Calculated properties

compound	space group	system	theory	remark	substitution energy [eV]
C3S (Ca3SiO5)	P63mc	Ge_Si, 1 in 4	r2SCAN	-	3.76
D019 PuGa3	-	Pb_Ga, 1 in 18	MS1	not the ground state; doubtful: it includes the strain energy of another functional's geometry	0.89
In2Te5	P1	Mn substituting for In (site 2 of 2), 1 in 8	r2SCAN+D3(BJ)	-	0.32
SrMgNiGa	R3m	Zr_Sr, 1 in 8	PET-MAD-S 1.6 (machine-learned potential)	-	0.66